- amorphous SiO<sub>2</sub> presenting 1.4 free OH per nm², ligand transfer O* + PF5 → O-PF4* + F*, which hands F to a top Si atom (originally bonded to 4 O), cell area 1.45 nm²: transition-state theory on rev-vdW-DF2//r2SCAN+rVV10 (remark: not checked against measurements; one patch of a glass that a learned potential made; the site is in a strained three-membered ring; the surface is metastable, as it has a lower form) log10 of the rate per vacant site in s⁻¹ for barrier crossing from the gas phase, 1 Torr and 150 °C -0.6, log10 of the rate per vacant site in s⁻¹ for barrier crossing from the gas phase, 1 Torr and 250 °C -0.4, log10 of the rate per vacant site in s⁻¹ for barrier crossing from the gas phase, 1 Torr and 350 °C -0.3, log10 k<sub>ads</sub>→TS (s⁻¹) at 150 °C, adsorbed state as reactant 6.9, log10 k<sub>ads</sub>→TS (s⁻¹) at 250 °C, adsorbed state as reactant 7.9, log10 k<sub>ads</sub>→TS (s⁻¹) at 350 °C, adsorbed state as reactant 8.6